WNbSi2 [Immm, No. 71], at the lattice parameters of TiNbSi2 | DFT-r2SCAN | D(E) averaged from about 0.2 eV below to about 0.2 eV above E_F 0.556 states/eV per atom | ⟨v_F⟩ 7.129 10⁵ m/s
ordered Mo0.75W0.25Se2 [Imm2, No. 44], +2.4% (010) biaxial strain | PBE+D3(BJ) | atomic volume 20.5 A^3/atom